{"formula": "amorphous InGaZnO4 of low density (5.53 g/cm³)", "case": "O atom (bonded to 1 Ga and 2 Zn; 2.67 Å from the defect) at interstitial H (charge -1; as a hydroxyl; nearest metals Ga at 2.2 Å, Zn at 2.4 Å, In at 2.7 Å, Ga at 2.8 Å and Zn at 2.9 Å)", "xc": "HSE06 on r²SCAN geometries", "remark": "such values missed their lab check; a learned potential made the glass; metals trap two of the electrons, and in HSE06 such forms are almost never as stable as charge +1; includes a lasting rearrangement of the glass", "¹⁷O QCC (C_Q) [MHz]": 4.50}